{"compound": "A-type La2O3", "system": "fluorine incorporated on the oxygen sublattice, charge 0, spin 1/2, on the O site with 6 La at a mean 2.73 Å, about C3v symmetry, nucleus: La with 6 O at 2.33 to 2.79 Å and 1 F at 2.79 Å, 3.73 Å from the atom with the most spin, mean of 3 alike", "method": "r2SCAN on HSE06 geometries", "remark": "hardly checked against measurements for such a metal; this charge is never the stable one; the defect's images may have set the spin's place; the orbital term is left out, and may be large; the isotropic part lacks core polarization", "isotropic part of the ¹³⁹La hyperfine tensor [MHz]": -10.6, "anisotropic ¹³⁹La hyperfine coupling constant b (A∥ = a + 2b) [MHz]": 2.75}